| Compound | Space group | Functional | Remark | E_form [eV atom⁻¹] |
|---|---|---|---|---|
| YSc2Ti3Pt3 | Amm2 | rev-vdW-DF2 | doubtful: it includes the strain energy of another functional's geometry | -0.86 |